First-principles data

HfZr3STe7 (#156), point defect Ti_Hf, on 1 of 4 sublattice sites / rVV10 / mean density of states in a window of roughly ±0.4 eV centred on E_F 0.348 states/eV per atom
YZrPSe (R3m), (11-20) surface, 3.8 Å film / DFT (LDA) / E_vac − E_F 4.17 eV
TiMo5Ge2 (#115), point defect V_Mo⁰ (next to 4 Ge, 8 Mo and 2 Ti), pure-element reservoirs, 32-atom supercell / DFT-r2SCAN / energy of formation 2.69 eV
RuRh4 (R-3m), (10-11) surface, 4.6 Å film / r2SCAN+SOC / γ_surf 2.65 J/m2
BaNi2Ga2 (#63), point defect V_Ba⁰, cell size N_atoms = 30 / BEEF-vdW / mean density of states in a window of roughly ±0.4 eV centred on E_F 0.629 states/eV per atom
HfZrS2Te2 (#8) / PET-OMat-S (machine-learned potential) (remark: doubtful: it includes the strain energy of another functional's geometry) / formation energy per atom -1.21 eV atom⁻¹
Hf3TaSe8 (#164), point defect V_Se⁰ (site 3 of 4), cell size N_atoms = 36 / rev-vdW-DF2 / mean density of states in a window of roughly ±0.4 eV centred on E_F 0.405 states/eV per atom
YScIn2N4 (#139), point defect V_Y⁰, pure-element reservoirs, 32-atom supercell / SevenNet-l3i5 (machine-learned potential) / energy of formation 7.44 eV
InAl5 (#123) / DFT-r2SCAN (remark: doubtful: the k-mesh, or the interpolation on it, may be too coarse) / lattice parameter along the a axis 2.923 Å / cell length c 12.40 Å
MgMnIn4Se7S (Cm) / PET-OMat-S (machine-learned potential) / volume 26.1 Å3/atom
Y8PtGe3Te4 (R-3m) / DFT-r2SCAN / lattice parameter along the a axis 8.453 Å / cell length c 21.38 Å
Al2AsBi (#122), (110) surface, 4.3 Å thin film / rev-vdW-DF2 (remark: doubtful: it includes the strain energy of another functional's geometry) / γ_surf 0.56 J/m2